Computed values

Within PBE, the (110) surface of bcc Fe (space group Im-3m) (5.9 Å film) is found to have a net magnetic moment μ of 2.5 μB per atom. Within HSE06@PBE, monoclinic Pt2HfSSe5 (space group No. 8) is found to have a calculated electronic band gap of 0.5 eV. InGa2Bi3 (space group I-4m2) was studied in PBE, where its lowest ω_opt(Γ) (< 0 if imaginary) equals 27.66 cm^-1. Within PBE, trigonal GaIn2P2Sb (space group No. 156) (remark: doubtful) is found to have an arithmetic mean of the Voigt and Reuss shear moduli of 23.07 GPa, a VRH Young's modulus of 60.17 GPa, an elastic stiffness c11 of 79.68 GPa, an elastic stiffness c12 of 41.11 GPa, an elastic stiffness c13 of 27.86 GPa and an elastic stiffness c33 of 108.8 GPa.